## BaNbO(IO₃)₅ [Cc]
r2SCAN shifted to the HSE06 gap results
refractive index at 589 nm for light polarized at 20° to a: 2.06
refractive index nb at 589 nm: 2.09
n(589 nm) at 42° from c: 2.10

## hafnium rhodium silicide (Hf₃Rh₂Si₃) [Cmcm]
DFT (r2SCAN) results
mean Bader atomic volume of hafnium: 14.3 Å³
mean Bader atomic volume of rhodium: 18.9 Å³
mean Bader atomic volume of silicon: 16.1 Å³

## potassium promethium yttrium sulfide (K₂PmYS₄) [P2/m]
r2SCAN+rVV10 results
remark: 4f levels left out
hull distance: 3 meV atom⁻¹
crystallographic density Dx: 3.48 g/cm^3

## yttrium nickel platinum oxide (Y₂NiPtO₆) [P2₁/c]
r2SCAN+U results
per-atom electron population of the occupied Y(4d) states: 1.2
VBM-referenced center of mass of the occupied Y 4d partial DOS: -3.85 eV
per-atom electron population of the occupied Ni(3d) states: 8.2
VBM-referenced center of mass of the occupied Ni 3d partial DOS: -3.25 eV
per-atom electron population of the occupied Pt(5d) states: 7.7
VBM-referenced center of mass of the occupied Pt 5d partial DOS: -3.90 eV